Within r2SCAN on HSE06 geometries, In incorporated on the Hf sublattice neighboring interstitial Li in monoclinic hafnium oxide (charge -1, spin 1/2, about C1 symmetry, nucleus: Hf with 7 O at 2.04 to 2.24 Å, 3.6 Å from the atom with the most spin) (remark: this charge is never the stable one) is found to have a spin density integrated over the atom's Voronoi cell of 0.011 electrons.
Within PBEsol on HSE06 geometries, Cl incorporated on the C sublattice neighboring Ti incorporated on the Si sublattice in 4H-silicon carbide (space group P6_3mc, #186) (4H polytype, charge 0, spin 1/2, on the quasi-cubic site of C and the quasi-cubic site of Si, about Cs symmetry, nucleus: Si with 3 C at 1.82 to 1.84 Å and 1 Cl at 2.24 Å, 3.84 Å from the atom with the most spin, mean of 2 alike) (remark: the ground state is unsure) is found to have a spin density integrated over the atom's Voronoi cell of 0.017 electrons.